Computed values

| Crystal | Space group | System | Theory | Remark | Result |
|---|---|---|---|---|---|
| β-ZrSi | - | - | PBEsol + Boltzmann transport | the same calculation in r2SCAN missed its lab check | phonon-limited electrical resistivity along a at 373 K 17.1 micro-ohm cm; ρ_b(373 K), phonon-limited 16.7 micro-ohm cm; phonon-limited electrical resistivity along c at 373 K 13.4 micro-ohm cm; direction-averaged phonon-limited resistivity at 373 K 15.5 micro-ohm cm |
| HfO2 (polar orthorhombic, No. 29) doped with Sc and P on 9.38% and 9.38% of the cation sites respectively | - | σ = 0, Hf26Sc3P3O64 SQS (one configuration), monodomain, direction 1 = longest axis, direction 3 = +P defined from the fluorite structure | HSE06 | not checked against measurements | C44 80 GPa; C55 52 GPa; C66 79 GPa |
| Ge–O bond cleavage in Ge(OH)3-OH by F⁻ in aqueous solution | - | 3 extra explicit H2O, [etchant] = 1 M, associative pathway | ωB97M-V/SMD//B3LYP-D4 | this method missed its lab check | effective activation Gibbs energy at 25 °C (maximum rise above the lowest preceding minimum, reactants included) 69.5 kJ/mol; log10 of the Eyring rate constant per bond (s⁻¹) at 25 °C and 1 M etchant 0.6; log_10 of the second-order transition-state theory rate constant per bond in M⁻¹ s⁻¹ (25 °C, dilute limit) 0.6 |
| alpha-Al2O3 | #167 | Si–H defect pair (Si_Al–H_i), charge -1, spin 1/2, about C3 symmetry, nucleus: Al with 6 O at 1.84 to 1.98 Å, 3.2 Å from the atom with the most spin, mean of 3 alike | DD-PBE0 on HSE06 geometries | the isotropic part lacks core polarization | ²⁷Al Fermi contact coupling A_iso 7.03 MHz; axial hyperfine coupling constant b of ²⁷Al with A∥ = a + 2b 0.82 MHz |